ωB97M-V//ωB97X-D3(BJ) run on the gas-phase dissociation Zr(OtBu)4⁺ → Zr(OtBu)3 + OtBu⁺ (rearranged) (remark: not checked against measurements) finished: ΔE_diss(0 K) = 2.36 eV
transition-state theory on RPBE//r2SCAN+rVV10 run on amorphous InGaZnO4 with 6.9 OH per nm², reaction O-H* + O-AlMeCl* → (O)2AlCl* + CH4 (later ligand exchange; following O-H* + AlMe2Cl → O-AlMeCl* + CH4; the grafted Al is bonded to one O and one OH of the surface), 1.16 nm² cell (remark: r2SCAN+rVV10 missed its lab check on barriers; one patch of a glass that a learned potential made) finished: log10[k(100 °C)/s⁻¹] = 0.0, log10[k(200 °C)/s⁻¹] = 2.9, log10[k(300 °C)/s⁻¹] = 4.8, log10[k(400 °C)/s⁻¹] = 6.1
r²SCAN run on Ti (space group No. 194), diffusion of interstitial copper finished: transition-state copper magnetic moment = 0.0 μB, saddle-point relaxation volume = 14.7 Å³, d_min(Cu-Ti) at the TS = 2.27 Å
LAK on r2SCAN geometries run on amorphous oxide with a metal composition of In:Ga:Zn = 3:1:2, In atom (bonded to 6 O; 3.69 Å from the defect) at an O vacancy holding two H (charge 0; as two H on metals; the missing O was bonded to 2 In, 1 Ga and 1 Zn; nearest metals In at 2.1 Å, In at 2.1 Å, Ga at 2.3 Å, Zn at 2.8 Å and Ga at 3.3 Å) (remark: such values missed their lab check, which had only other elements; a learned potential made the glass; includes a lasting rearrangement of the glass; the sign means little, as η is near 1) finished: indium-115 quadrupolar coupling C_Q = 370 MHz
r2SCAN+rVV10 run on amorphous SiO2 with 4.1 OH per nm², reaction O-H* + Hf(MeCp)2Me(OMe) → O-Hf(MeCp)2Me* + MeOH (Hf(MeCp)2Me(OMe) = methoxo(methyl)bis(methylcyclopentadienyl)hafnium) at a full inhibitor layer of trimethoxy(propyl)silane (bound by Si(nPr)(OMe)3 + H* → SiC5H13O2* + CH4O; 2.8 per nm²), 1.45 nm² cell (remark: not checked against measurements; from a constrained structure, not a true saddle; one patch of a glass that a learned potential made; the slab has a lower form) finished: transition-state energy relative to the separated reactants = 3.44 eV, barrier height measured from the adsorbed state = 4.14 eV, ETS(inhibited) − ETS(uninhibited), each at its best site = 4.25 eV
DD-PBE0 on HSE06 geometries run on β-Si3N4, yttrium replacing silicon, charge -2, spin 1/2, about Cs symmetry, nucleus: Si with 4 N at 1.62 to 1.76 Å, 3.07 Å from the atom with the most spin, mean of 2 alike (remark: this charge is never the stable one) finished: net spin within the atom's Voronoi cell = 0.013 electrons
HSE06 (partly with r2SCAN force constants) + T-matrix run on zinc-blende AlP (space group No. 216), nitrogen replacing phosphorus, neutral charge state (remark: not checked against measurements) finished: ν_res for phonon scattering = 6.5 THz
ωB97X-D3(BJ) run on pre-reaction complex of the gas-phase ligand exchange TiF4 + AlH(CH3)2 → TiHF3 + Al(CH3)2F, multiplicity = 1 finished: scissile Ti–F bond distance = 2.03 Å, Ti-F Mayer bond order (bond broken by the reaction) = 0.37, scissile Al–H bond distance = 1.58 Å, Al-H Mayer bond order (bond broken by the reaction) = 0.96, distance between the Ti and H atoms that become bonded in the reaction = 4.00 Å, Mayer bond index of the Ti-H bond that the reaction creates = 0.00
HSE06 on r2SCAN geometries run on amorphous indium-zinc oxide (1:5 In:Zn), O atom (bonded to 1 In and 3 Zn; 2.62 Å from the defect) at an O vacancy (charge 0; the missing O was bonded to 1 In and 3 Zn; nearest metals Zn at 1.6 Å, Zn at 1.7 Å, In at 2.2 Å, Zn at 2.6 Å and Zn at 3.1 Å) (remark: such values missed their lab check; a learned potential made the glass) finished: ¹⁷O quadrupole coupling constant (C_Q) = -2.71 MHz
dielectric-dependent range-separated hybrid r2SCAN run on Se on In's site in free-standing monolayer InSe (remark: the defect holds the carrier little better than the perfect sheet does; such values missed their lab check) finished: double donor level (+2/+1) above Ev = 0.03 eV, double donor level (+2/+1) below Ec = 3.15 eV, vacuum-referenced (+2/+1) charge transition level = -6.92 eV
r2SCAN+rVV10 run on Cd-doped monoclinic Hf0.5Zr0.5O2 (P21/c) with Cd on 9.38% of cation sites and charge-compensating vacancies on 4.69% of O sites, fully relaxed, single Zr15Hf14Cd3O61 SQS (remark: not checked against measurements; the polar phase is strongly distorted; a more distorted form of the stress-free polar phase is lower) finished: energy referenced to the polar Pca21 structure = -26.1 meV per formula unit
rev-vdW-DF2 run on reaction Rh(Me-amd)* → Rh* + Me-amd* on Si-terminated MnP-type RhSi(011) (axes b < a < c), Me-amd: N,N'-dimethylacetamidinate finished: dTS(Rh-N), breaking bond = 3.16 Å, ν‡ (magnitude of the imaginary frequency, fixed slab) = 71 cm^-1, Q_ads^TS (Bader, net) = -1.30 e, zero-point energy contribution to the forward activation barrier = -0.01 eV